Simulation summary

amorphous Si3N4, surface groups: 4.3 NH2/nm² + 4.3 NH/nm², reaction N-H* + HfCl4 → N-HfCl3* + HCl at a full inhibitor layer of (3-aminopropyl)triethoxysilane (bound by APTES → SiC9H22NO3* + H*; 1.7 per nm²), slab cell with a surface area of 1.16 nm² by r2SCAN+rVV10 (remark: one patch of a glass that a learned potential made; the reference layer relaxed to a lower form; the slab has a lower form) => transition-state Hf–N distance (reacting atoms) 2.06 Å, min of the two reacting N-H distances at the TS 2.56 Å, transition-state N-H distance of the reacting pairs, longer of the two 5.03 Å, transition-state Hf–Cl distance (reacting atoms) 3.95 Å, transition-state H–Cl distance (reacting atoms) 1.29 Å
bare Cu(110), reaction [C6H6N]* + HfCl4 → Cl* + [C6H6N]HfCl3* at a full inhibitor layer of aniline (bound by aniline → C6H6N* + ½ H2; 3.7 per nm²), 1.08 nm² cell by r2SCAN+rVV10 => transition-state Hf–N distance (reacting atoms) 2.09 Å, transition-state Hf–Cl distance (reacting atoms) 3.53 Å, transition-state Cl–Cu distance (reacting atoms) 2.37 Å, transition-state N–Cu distance (reacting atoms) 3.10 Å
bare W(110), reaction Hf(NMe2)4 → Hf(NMe2)3* + NMe2* (Hf(NMe2)4 = tetrakis(dimethylamido)hafnium) at a full inhibitor layer of (tert-butyl)(dimethylamino)dimethylsilane (bound by SiMe2(tBu)(NMe2) → SiC8H20N* + ½ H2; 2.0 per nm²), 1.48 nm² cell by r2SCAN+rVV10 (remark: the inhibitors move aside, over an unknown barrier) => transition-state Hf–N distance (reacting atoms) 2.66 Å, transition-state N–W distance (reacting atoms) 2.49 Å